According to HSE06, La2Pt2Zn (space group Immm) has an average volume per atom of 23 Å^3/atom.

According to rigid-ion Morse (force field), Li2SnO3 (space group Cmmm) has an average volume per atom of 10 Å^3/atom.